- orthorhombic ZnCdH4F8 [F222]: PBEsol electron effective mass 0.47 electron masses
- triclinic H3CdSBr3 [P1], with the lattice vectors of H3CdSI3: rev-vdW-DF2 electron effective mass 0.39 electron masses